Computed values

TaTi2Ge6 [C222], (001) surface plane, slab thickness = 20.2 Å by r²SCAN -> work function 4.1 eV
GaRh2BaAs [I4mm], (100) surface plane, slab thickness = 8.4 Å by PBEsol -> work function 3.9 eV